Simulation summary

InZr4N4 in I4/mmm was studied in DFT (r2SCAN), where its ΔHf equals -1.57 eV atom⁻¹.

Ca2Ag4Sn3GeCl16 in P1, No. 1 was studied in r²SCAN+rVV10, where its ΔHf equals -1.33 eV atom⁻¹.

BeV2F12 in P21, No. 4 was studied in r²SCAN+U+rVV10, where its ΔHf equals -2.87 eV atom⁻¹.

Within DFT (r2SCAN), LuNiGe in Pnma, No. 62 is found to have a ΔHf of -0.83 eV atom⁻¹.